Formula & Space group & Case & Method & Shortest Rh–Rh distance [angstrom] & Closest Rh···Ir contact [angstrom] & Shortest Ir–Ir distance [angstrom] \\
\hline
cubic iridium & Fm-3m & randomly distributed Rh_Ir substitutional defects, c = 5.8/100 per lattice site & PBEsol & 2.71 & 2.70 & 2.69 \\